Computed values

| formula | symmetry | functional | result |
|---|---|---|---|
| AgGePd₅ | P4/mmm | r²SCAN | states at the Fermi level per eV per atom of its element (Pd 4d) 0.27; states at the Fermi level per eV per atom of its element (Ag 4d) 0.12; states at the Fermi level per eV per atom of its element (Ge 4s) 0.081; states at the Fermi level per eV per atom of its element (Ge 4p) 0.34 |
| Te₈VZr₃ | C2/m | r2SCAN+rVV10 | net magnetic moment 0.1 μB/atom |